Task: estimate the PBEsol result for arsenic replacing carbon in Si<sub>2</sub>CGe (space group P3m1) (1 out of 9) (remark: doubtful).
Answer: substitution energy -0.7 eV